First-principles data

Task: estimate the r²SCAN result for a neutral vacant gallium site (site 5 of 6) in monoclinic Ga₆N₅As (#8) (24-atom supercell, referenced to the pure elements) (remark: doubtful: a label or description may not fit the structure that was computed).
Answer: formation energy 2.80 eV

Task: estimate the HSE06 result for the (11-20) surface of HgZn3S3Te (P3m1) (6.0 Å film).
Answer: computed band gap 2.57 eV

Task: estimate the r²SCAN result for the (0001) surface of hexagonal InSn₃ (#194) (film thickness 5.5 Å) (remark: doubtful).
Answer: density of states within about 0.2 eV of the Fermi level 0.427 states/eV per atom

Q: What does LAK give for a neutral vacant antimony site (site 3 of 3) in rhombohedral Ga₆AlSb₇ (#146) (cell size N_atoms = 28)?
A: The largest spin moment on one atom is 0.119 μB.